DFT results

formula; system; method; remark; result
substitutional Sb at a lattice site 2.3 Å below the stepped Ru(101̄5) surface; -; r2SCAN+rVV10 on rescaled rev-vdW-DF2 geometries; the same calculation in rev-vdW-DF2 missed its lab check on pure metals; "ΔE_sub (Sb from SbH₃(g) − 3/2 H₂(g), Ru to Ru(s)) -0.81 eV; E_seg (vs. equivalent site 3.9 Å deep, negative when this site is preferred) -0.21 eV"
one Mg atom filling a monovacancy 4.6 Å beneath the Mo(100) surface; -; rev-vdW-DF2; "this method missed its lab check on pure metals; run without spin, though it may be magnetic"; substitutional energy of Mg at the Mo site (μ_Mg and μ_Mo from the pure solids) 1.25 eV
Si in place of one Ti atom 0.2 Å below the Si/Ti-terminated Ti5Si3(0001) surface; -; rev-vdW-DF2; "this method missed its lab check on pure metals; a whole plane shifted sideways, so it may depend on the slab's size"; "substitutional energy of Si at the Ti site (μ_Si and μ_Ti from the pure solids) 0.39 eV; E_seg (vs. equivalent site 5.1 Å deep, negative when this site is preferred) -1.79 eV"
I-substituted tetragonal MoSi₂(112) (Si-terminated, one Si → I, site depth 2.5 Å); -; BEEF-vdW on rescaled rev-vdW-DF2 geometries; "the same calculation in rev-vdW-DF2 missed its lab check on pure metals; metastable, as a structure with a displaced host atom lies lower"; "I_Si defect formation energy with chemical potentials fixed by gas-phase HI minus ½ H₂ for I and the elemental solid for Si 4.09 eV; E_seg (vs. equivalent site 4.4 Å deep, negative when this site is preferred) 0.05 eV"
Al at an Ti site in a-Ru₅₀Ti₅₀; mean over sites; r2SCAN; "not checked against measurements; a learned potential made the glass; only 1 site gave a value"; substitutional energy with respect to bulk aluminum and bulk titanium -0.26 eV
Mo on Ta's site in amorphous Ru37Ta37N26; mean over sites; RPBE on r2SCAN geometries; "not checked against measurements; a learned potential made the glass; only 2 sites gave a value"; substitutional energy with respect to bulk molybdenum and bulk tantalum 1.12 eV
P-doped Rh(111) (one substitutional P in the topmost layer); -; r2SCAN+rVV10 on rescaled rev-vdW-DF2 geometries; "the same calculation in rev-vdW-DF2 missed its lab check on pure metals; the slab may have a lower magnetic state"; "ΔE_sub (P from PH₃(g) − 3/2 H₂(g), Rh to Rh(s)) -1.65 eV; E_seg (vs. equivalent site 4.3 Å deep, negative when this site is preferred) -1.41 eV"
Nb substituting for one Si atom in the outermost atomic layer of Si-terminated NiSi₂(111); Nb relaxes off the site; rev-vdW-DF2; this method missed its lab check on pure metals; "substitutional energy of Nb at the Si site (μ_Nb and μ_Si from the pure solids) 0.50 eV; E_seg (vs. equivalent site 4.6 Å deep, negative when this site is preferred) -0.14 eV"
Pt in place of one Al atom 2.3 Å below the Al-terminated θ-CuAl2(001) surface; -; rev-vdW-DF2; this method missed its lab check on pure metals; "substitutional energy of Pt at the Al site (μ_Pt and μ_Al from the pure solids) -1.10 eV; E_seg (vs. equivalent site 4.7 Å deep, negative when this site is preferred) -0.09 eV"
Na at an W site in a-W₂C; mean over sites; r2SCAN; "not checked against measurements; a learned potential made the glass"; substitutional energy with respect to bulk sodium and bulk tungsten 1.46 eV
Al in place of one Ni atom 0.7 Å below the Ni-terminated δ-Ni2Si(100) surface; axes b < a < c, Al relaxes off the site; BEEF-vdW on rescaled rev-vdW-DF2 geometries; "the same calculation in rev-vdW-DF2 missed its lab check on pure metals; the clean slab may be magnetic"; Al-on-Ni substitutional formation energy E_form with chemical potentials from the elemental solids (Ni ferromagnetic) 0.18 eV
substitutional Ag at the Mo site 2.4 Å below the Si-terminated Mo₃Si(110) surface; -; RPBE on rescaled rev-vdW-DF2 geometries; the same calculation in rev-vdW-DF2 missed its lab check on pure metals; "substitutional energy of Ag at the Mo site (μ_Ag and μ_Mo from the pure solids) 2.54 eV; E_seg (vs. equivalent site 4.1 Å deep, negative when this site is preferred) -0.27 eV"
As substituting for one Ni atom at a depth of 0.1 Å in Ni/Si-terminated NiSi(010); axes b < a < c, As relaxes off the site; r2SCAN+rVV10 on rescaled rev-vdW-DF2 geometries; the same calculation in rev-vdW-DF2 missed its lab check on pure metals; "formation energy of substitutional As on the Ni site relative to AsH₃(g) − 3/2 H₂(g) and ferromagnetic Ni(s) -0.51 eV; E_seg (vs. equivalent site 5.0 Å deep, negative when this site is preferred) -3.67 eV"
Cu at an Ti site in a-Ti₄₂C₁₇N₄₁; mean over sites; PBEsol on r2SCAN geometries; "not checked against measurements; a learned potential made the glass"; substitutional energy with respect to bulk copper and bulk titanium 3.93 eV
Si in place of one Sc atom 4.9 Å below the Al/Sc-terminated Al3Sc(111) surface; -; rev-vdW-DF2; this method missed its lab check on pure metals; substitutional energy of Si at the Sc site (μ_Si and μ_Sc from the pure solids) 3.10 eV
O in place of one Ta atom 3.3 Å below the N-terminated ε-TaN(10-11) surface; O relaxes off the site; r2SCAN+rVV10 on rescaled rev-vdW-DF2 geometries; "the same calculation in rev-vdW-DF2 missed its lab check on pure metals; metastable, as the impurity lies over 1 eV lower away from the site"; substitution energy ΔE_sub (O reservoir: H₂O gas minus H₂, Ta reservoir: solid Ta) 4.30 eV